[r2SCAN] ZnO [F-43m]: magnetic moment = 0.00 μB/atom; vs lab value: ZnO (P63mc): saturation moment per atom = 0.0045 μB (298 K, defect-induced magnetism, 480 nm thick film, maximum versus thickness; bulk is diamagnetic, SQUID magnetometry)
[r2SCAN] RuGaAl [P4/nmm]: magnetic moment = 0.00 μB/atom
[r2SCAN] DyMgNi4H6 [F-43m] (remark: 4f moments left out): magnetic moment = 0.00 μB/atom
[r2SCAN] Pt2Au [P63/mmc]: magnetic moment = 0.00 μB/atom